LiGaS2 (P-4m2) | GGA-PBEsol | ΔE relative to the I-42d configuration 18.38 meV/atom
CdSnP<sub>2</sub> (cadmium tin diphosphide) (P-4m2, tetragonal) | r²SCAN | ΔE relative to the I-42d configuration 24.74 meV/atom
HgSnAs<sub>2</sub> (Cm, monoclinic) | SevenNet-0 (machine-learned potential) | ΔE relative to the I-42d configuration 13.74 meV/atom
GaAlBi2 (Cm) | GGA-PBEsol | ΔE relative to the I-42d configuration -1.459 meV/atom